Computed values

amorphous In-Ga-Zn oxide (In:Ga:Zn = 5:1:6), O atom (neighbours In at 2.16 Å (which has 5 O), In at 2.16 Å (5 O), In at 2.26 Å (5 O), In at 2.27 Å (6 O); 2.71 Å from the defect) at an O vacancy (charge +2; the missing O was bonded to 3 In; nearest metals In at 2.1 Å, In at 2.3 Å, In at 2.4 Å, In at 3.0 Å and In at 3.2 Å), 1 eV broadening, energy scale calibrated to ZnO's measured peak | LAK with a full core hole on r2SCAN geometries (remark: not checked against measurements; a learned potential made the glass) | X-ray absorption cross-section σ at O K-edge peak 1 of 2 0.86 Mb | σ_peak (O K-edge, 2nd of 2 peaks) 1.03 Mb
aluminium nitride, germanium–silicon complex (Ge(Al)–Si(Al)), charge +1, spin 1/2, about Cs symmetry, nucleus: Al with 4 N at 1.88 to 1.90 Å, 3.16 Å from the atom with the most spin, mean of 2 alike | r2SCAN on HSE06 geometries (remark: this charge is never the stable one; the sign means little, as η is near 1) | quadrupole coupling constant CQ(²⁷Al) -2.20 MHz
amorphous mixed oxide of indium, gallium and zinc in the atomic proportions 5:1:3, nearest metal to an H on metal at an O vacancy holding one H (charge +1) | r2SCAN ΔSCF (remark: not checked against measurements; a learned potential made the glass) | 1-standard-deviation spread of the Ga 2p XPS chemical shift over the 5 sites at which that atom is gallium 0.23 eV
elemental silicon, zinc–cobalt complex (Zn(Si)–Co(i)), charge -1, spin 1, about C3v symmetry, nucleus: Si with 4 Si at 2.34 to 2.39 Å and 1 Co at 2.48 Å, 2.48 Å from the atom with the most spin, mean of 3 alike | DD-PBE0 on HSE06 geometries | Voronoi atomic spin population ρ 0.013 electrons
SiH3N(CH3)2 + PH3 → CH3N(CH3)SiH2PH2 + H2 TS (protolysis, gas phase), reaction path with 2S+1 = 1 | ωB97X-D3(BJ) | imaginary frequency ν‡ (absolute value) 1188 cm^-1 | Si–H bond length (additional bond between the reactants) 1.76 Å | MBO(Si–H) for the additional bond between reactants 1 and 2 0.17 | net charge of the first reactant fragment from Hirshfeld population analysis 0.00 e
orthorhombic diantimony triselenide, ruthenium interstitial defect | DD-RSH-CAM (remark: a lower state may be missing; less sure for a partly filled d or f shell; a charge may not be stable; this method missed its lab check) | charge-state transition level (3+/2+) referenced to the VBM 0.28 eV | charge-state transition level (3+/2+) under the CBM 1.09 eV
a-SiO2 (4.1 OH/nm²), reaction (O)2Zr(NMe2)2* + H2O → (O)2Zr(NMe2)(OH)* + HNMe2 (co-reactant's ligand exchange; following O-H* + Zr(NMe2)4 → O-Zr(NMe2)3* + HNMe2 and then O-H* + O-Zr(NMe2)3* → (O)2Zr(NMe2)2* + HNMe2; the grafted Zr is bonded to two O and one OH of the surface), simulation box cross-sectional area: 1.45 nm2 | r2SCAN+rVV10 (remark: includes a rearrangement of the surface; one patch of a glass that a learned potential made) | ZPE correction to E_ads (before reaction) 0.12 eV
bare (101) surface of anatase TiO2, Al atom (bonded to 3 C, and to O of the surface) of intact adsorbed AlEt3, coverage = 0.86/nm2 | PBEsol ΔSCF on r2SCAN+rVV10 geometries (remark: not checked against measurements; at best metastable, as a reacted form is lower) | binding-energy shift of the Al 2p3/2 photoelectron peak relative to the Al site with 3 Al–C bonds in the gas-phase AlEt3 precursor -1.40 eV
wet-etch reaction in which aqueous HF2⁻ breaks the Ge-Ge bond of germanium modeled as a Ge(GeH3)(OH)2-GeH3 cluster, 1 further explicit water, etchant at 1 mol/L, associative path | ωB97M-V/C-PCM//B3LYP-D4 (remark: this method missed its lab check; with so few waters the barrier may be far off; ωB97M-V's barriers for Ge and SiGe are far above those from measured etch rates) | activation free energy at 25 °C (largest rise from the reactants or any earlier minimum) 110.7 kJ mol⁻¹ | base-10 logarithm of the per-bond Eyring rate in s⁻¹ at 25 °C and an etchant concentration of 1 mol L⁻¹ -6.6
Si3N4-covered Si(001), N atom (bonded to 1 H at 1.02 Å and 2 Si at 1.72 to 1.74 Å; bonded to the added H; 0.1 Å into the amorphous Si3N4 from the interface) at interstitial H (charge +1; 0.9 Å into the amorphous Si3N4 from the interface) in a stack | r2SCAN ΔSCF on HSE06 geometries (remark: atoms' shifts narrowly missed their lab check; one small model of the interface; a bond of the stack has broken) | ΔBE(N 1s) vs. the interior mean of defect-free amorphous Si3N4 0.21 eV
MFM capacitor at 0 V (ferroelectric: Pca21 Hf0.5Zr0.5O2 (001), both electrodes: Si-terminated CoSi2 (001)), 8 cation planes thick, ordered alloy, fluorite-type CoSi2 strained to fit the film, abrupt single-domain model, polarization counted from cubic fluorite, with 1 O added for each outermost cation at its top interface, polarized away from the top interface | LDA on r2SCAN+rVV10 geometries (remark: not checked against measurements; the electrode is strained by up to 5.1%) | Φn(top interface) − Φn(stoichiometric top interface) -0.08 eV
reaction NiCl2* → NiCl* + Cl* on Ni-terminated δ-Ni2Si(100) (axes b < a < c) precovered with 3.8 N(CH3)2 per nm², slab area 1.05 × 10⁻¹⁴ cm² per cell | harmonic transition-state theory on r2SCAN+rVV10//rev-vdW-DF2 (remark: the same calculation in rev-vdW-DF2 missed its lab check on clean surfaces' barriers; the surface itself rearranges; the layer rearranges into a higher form than its reference, and a lower one may exist) | decadic logarithm of the forward rate coefficient in s⁻¹ at 200 °C 11.6 | decadic logarithm of the forward rate coefficient in s⁻¹ at 300 °C 11.9 | decadic logarithm of the forward rate coefficient in s⁻¹ at 400 °C 12.0 | log10(sr) at 300 °C, with sr the reactive sticking coefficient without blocking by the layer 0.0
reaction ZrF4(gas) + 4 SiH2Cl2(gas) ⟶ ZrSi2(solid) + 2 SiF2(gas) + 8 HCl(gas) | rev-vdW-DF2 (remark: this method missed its lab check, putting depositions too far uphill) | ΔE_elec of reaction 8.12 eV | free energy change of the reaction at 200 °C, 1 bar of each gas 4.89 eV | free energy change of the reaction at 300 °C, 1 bar of each gas 4.26 eV | free energy change of the reaction at 400 °C, 1 bar of each gas 3.62 eV
the aqueous cleavage of the Ga-N bond of GaF2(H2O)-NHGa(OH)2(H2O) (a cluster model of GaN) by HF, 3 further explicit waters, etchant at 1 mol/L, a path on which the metal first binds the new group | r2SCAN-D4/SMD//B3LYP-D4 (remark: this method missed its lab check; includes the metal's uptake of water; the metal may hold too few waters; forms with a further bridge, which can be much lower, were left out) | Gibbs free energy of association of the separated reactants into the reactant complex at 25 °C -27.1 kJ mol⁻¹ | Gibbs free energy of the first transition state (Ga-F bond formation and H transfer) relative to the separated reactants at 25 °C -8.0 kJ mol⁻¹ | free energy at 25 °C of the intermediate with the bond unbroken and a new non-aqua ligand on the metal centre, relative to the isolated reactants -35.7 kJ mol⁻¹ | relative Gibbs energy of TS2 (Ga-N cleavage and H transfer, 25 °C, separated reactants = 0) 20.7 kJ mol⁻¹ | G_rel of the product complex (25 °C, reference: infinitely separated reactants) -63.2 kJ mol⁻¹
hafnium zirconate (Pc, no. 7), carbon–carbon complex (C(O)–C(O)), polar orthorhombic phase, Hf and Zr in alternate (001) planes, charge -1, spin 1/2, on the O site with 2 Hf and 2 Zr at a mean 2.19 Å and the O site with 2 Hf and 2 Zr at a mean 2.19 Å, about C1 symmetry, nucleus: C with 1 C at 1.46 Å, 2 Zr at 2.16 to 2.17 Å and 2 Hf at 2.33 to 2.48 Å, part of the defect, 1.46 Å from the atom with the most spin | PBEsol on HSE06 geometries (remark: this charge is never the stable one) | isotropic ¹³C hyperfine coupling constant -0.21 MHz | anisotropic ¹³C HFC A_aniso (A∥ = A_iso + 2A_aniso) 16.1 MHz | Voronoi atomic spin population ρ 0.199 electrons
amorphous mixed oxide of indium, gallium and zinc in the atomic proportions 3:2:1, O atom (bonded to 1 In, 2 Ga and 1 Zn; 4.00 Å from the defect) at an O vacancy holding two H (charge +2; as one H on metal and a hydroxyl; the missing O was bonded to 2 In and 1 Ga; nearest metals In at 2.0 Å, In at 2.1 Å, Ga at 2.8 Å, Ga at 3.0 Å and Ga at 3.4 Å) | r²SCAN (remark: such values missed their lab check; a learned potential made the glass) | C_Q(¹⁷O) -3.50 MHz | η (EFG) 0.56
vacuum-separated ZrO2 (101) slab containing 6 cation planes and constructed from the tetragonal structure (space group P42/nmc), indexing cell: 3.6 × 3.6 × 5.2 Å, surfaces: bare, defects per 45 Å² cell: 1 Be_Zr and 1 V_O, dopant position: outermost cation layer | r2SCAN+rVV10 (remark: not checked against measurements) | Be incorporation energy per Be (wurtzite BeO in, monoclinic ZrO2 out) 1.173 eV per Be | ΔE_vac(doped) − ΔE_vac(undoped) with ΔE_vac taken as dopant-side face minus far face -0.09 eV
TiTaN2 (I4_1/amd, no. 141), vacancy-mediated migration of palladium, atomically ordered alloy, impurity substituting for nitrogen and paired with a vacant nitrogen site | RPBE on r2SCAN geometries (remark: the same calculation in r2SCAN missed its lab check) | Ea for diffusion at constant cv 2.21 eV
the reaction Ir(acac)2* + H* → Ir(acac)* + Hacac* on Ir(211), Hacac: acetylacetone (enol), acac: acetylacetonate | rev-vdW-DF2 (remark: this method missed its lab check; the saddle is only one stage's, and another may be higher; the barrier may be far too high, as the path may not begin at the reactant's lowest pose; DFT didn't follow the whole path) | ETS − EIS, with the reactants adsorbed separately as the initial state 1.58 eV
In4AsP3 (P-43m, no. 215), aluminum interstitial defect, ordered alloy | HSE06 (remark: a lower state may be missing; unreliable, as a larger cell changes the relaxation energy greatly; this method missed its lab check on levels) | relaxation energy E_rel (hole capture, initial charge +2) 0.16 eV
gaseous AlMeCl2, name: dichloro(methyl)aluminium | binary-encounter-Bethe (BEB) theory on Hartree-Fock orbitals with an ωB97M-V threshold (remark: this method missed its lab check) | peak electron-impact TICS 11.6 Å²
amorphous In-Ga oxide (In:Ga = 1:1), O atom (bonded to 3 Ga; 3.01 Å from the defect) at an O vacancy holding one H (charge +1; as H on metal; the missing O was bonded to 3 In and 1 Ga; nearest metals Ga at 1.9 Å, In at 2.3 Å, In at 2.6 Å, In at 2.7 Å and Ga at 3.6 Å) | r²SCAN (remark: not checked against measurements; a learned potential made the glass; without the cell's charged background, about 0.2 eV higher per unit of positive charge; with the core hole its sign may differ) | initial-state oxygen 1s core-electron binding energy minus its mean value in the film without defects 1.11 eV | defect-induced initial-state shift in the O 1s binding energy of the same atom 0.03 eV
hafnon (hafnium(IV) silicate), boron–nitrogen complex (B(Si)–N(O)), charge -1, spin 1/2, about Cs symmetry, nucleus: B with 3 O at 1.50 to 1.51 Å and 1 N at 1.55 Å, part of the defect, 1.55 Å from the atom with the most spin | r2SCAN on HSE06 geometries (remark: in a test radical the isotropic part was over 25% off the all-electron value) | isotropic ¹¹B hyperfine coupling constant -25.7 MHz | dipolar hyperfine coupling T of ¹¹B (A∥ = a_iso + 2T) 2.80 MHz
[La(C6H6O7)(H2O)7]+ (solvent: water), capped square antiprismatic, singlet, ligand bound by 2 carboxyl O, protonated at alcohol O and carboxyl O; ligand, in any protonation state: citrate | B3LYP-D4/C-PCM with no outer waters | O–H distance for the bond involving the most positive hydrogen atom 0.970 Å | vibrational zero-point energy 783.0 kJ mol⁻¹ | CN(La) 9